{"formula": "HfCoB3", "sg": "Cmcm", "xc": "r²SCAN", "mean net atomic charge of Hf from Bader analysis [e]": 1.76, "mean net atomic charge of Co from Bader analysis [e]": 0.20, "mean net atomic charge of B from Bader analysis [e]": -0.65}
{"formula": "CdCoIO6", "sg": "P312", "xc": "r²SCAN", "mean net atomic charge of Cd from Bader analysis [e]": 1.47, "mean net atomic charge of Co from Bader analysis [e]": 1.52, "mean net atomic charge of I from Bader analysis [e]": 3.55, "mean net atomic charge of O from Bader analysis [e]": -1.09}
{"formula": "Ba2PdH2S10O34", "sg": "P-1", "xc": "r²SCAN", "mean net atomic charge of Ba from Bader analysis [e]": 1.80, "mean net atomic charge of Pd from Bader analysis [e]": 1.07, "mean net atomic charge of H from Bader analysis [e]": 0.70, "mean net atomic charge of S from Bader analysis [e]": 3.97, "mean net atomic charge of O from Bader analysis [e]": -1.35}
{"formula": "Sr2Ag2Ga", "sg": "C2/m", "xc": "r²SCAN", "mean net atomic charge of Sr from Bader analysis [e]": 1.31, "mean net atomic charge of Ag from Bader analysis [e]": -1.07, "mean net atomic charge of Ga from Bader analysis [e]": -0.48}
{"formula": "Rb3Na2RhF9", "sg": "P-3m1", "xc": "r²SCAN", "mean net atomic charge of Rb from Bader analysis [e]": 0.90, "mean net atomic charge of Na from Bader analysis [e]": 0.90, "mean net atomic charge of Rh from Bader analysis [e]": 2.01, "mean net atomic charge of F from Bader analysis [e]": -0.72}
{"formula": "Ti6PtZn", "sg": "Pm-3", "xc": "r²SCAN", "mean net atomic charge of Ti from Bader analysis [e]": 0.75, "mean net atomic charge of Pt from Bader analysis [e]": -2.81, "mean net atomic charge of Zn from Bader analysis [e]": -1.68}
{"formula": "kesterite-type Cu2ZnGeTe4", "xc": "r2SCAN+rVV10", "mean net atomic charge of Cu from Bader analysis [e]": 0.21, "mean net atomic charge of Zn from Bader analysis [e]": 0.55, "mean net atomic charge of Ge from Bader analysis [e]": 0.43, "mean net atomic charge of Te from Bader analysis [e]": -0.35}
{"formula": "CaAg2GeSe4", "sg": "Pmn2_1", "xc": "r2SCAN+rVV10", "mean net atomic charge of Ag from Bader analysis [e]": 0.29, "mean net atomic charge of Ca from Bader analysis [e]": 1.53, "mean net atomic charge of Ge from Bader analysis [e]": 1.07, "mean net atomic charge of Se from Bader analysis [e]": -0.79}
{"formula": "Hf3V8Sn", "sg": "P3m1", "xc": "r²SCAN", "mean net atomic charge of Hf from Bader analysis [e]": 1.03, "mean net atomic charge of V from Bader analysis [e]": -0.27, "mean net atomic charge of Sn from Bader analysis [e]": -0.90}
{"formula": "Ti2VB6", "sg": "P6/mmm", "xc": "r²SCAN", "mean net atomic charge of Ti from Bader analysis [e]": 1.52, "mean net atomic charge of V from Bader analysis [e]": 1.32, "mean net atomic charge of B from Bader analysis [e]": -0.73}
{"formula": "RhIrB", "sg": "P2_1/m", "xc": "r²SCAN", "mean net atomic charge of Rh from Bader analysis [e]": -0.06, "mean net atomic charge of Ir from Bader analysis [e]": -0.24, "mean net atomic charge of B from Bader analysis [e]": 0.30}
{"formula": "SrPtSb2", "sg": "P21/m", "xc": "r2SCAN+rVV10", "mean net atomic charge of Sr from Bader analysis [e]": 1.44, "mean net atomic charge of Pt from Bader analysis [e]": -1.13, "mean net atomic charge of Sb from Bader analysis [e]": -0.15}